[rev-vdW-DF2] Ti(N(CH3)2)2(HCl)(NH) adsorbed on N/Ti-terminated TiN(100): smallest bond length between Ti of the adsorbate and N of the surface = 1.99 angstrom, minimum Ti-Ti bond length between adsorbate and surface = 2.78 angstrom, smallest bond length between N of the adsorbate and Ti of the surface = 2.06 angstrom, longest titanium-nitrogen bond length in the adsorbate = 2.12 angstrom, longest carbon-nitrogen bond length in the adsorbate = 1.47 angstrom, Ti-Cl bond length of the adsorbed species = 2.81 angstrom